First-principles data

Within r2SCAN, Sn4AuIr2 in #166 is found to have a magnitude of CQ(Au) of 429 MHz and a highest ν_NQR(Au) of 214 MHz.

Within r2SCAN, the 197Au Mössbauer spectrum of AlZn2AuY4 in #166 is found to have a Mössbauer quadrupole splitting of gold of 0.84 mm/s, a principal EFG component Vzz at the Au site of 7.96 ×10²¹ V/m² and a ηQ(Au) of 0.00.

Pt2CoMg in #123 was studied in r2SCAN, where its N(EF) equals 0.38 per eV per atom and its bare Sommerfeld coefficient equals 3.60 mJ/(mol K²).

Within r2SCAN, PdNi4Ta in #216 is found to have a magnetic Curie temperature of 46 K, a MFA critical temperature Tc of 77 K and a Curie-Weiss temperature θCW of 77 K.